First-principles data

amorphous InGaZnO4 (cooled at 270 K/ps), Ga atom (bonded to 4 O; 3.15 Å from the defect) at an O vacancy holding two H (charge +2; as one H on metal and a hydroxyl; the missing O was bonded to 2 In and 1 Ga; nearest metals Ga at 1.8 Å, In at 2.4 Å, Zn at 2.9 Å, In at 3.0 Å and In at 3.7 Å) | HSE06 on r2SCAN geometries (remark: such values missed their lab check; a learned potential made the glass; the sign means little, as η is near 1) | quadrupole coupling C_Q of ⁷¹Ga -17.6 MHz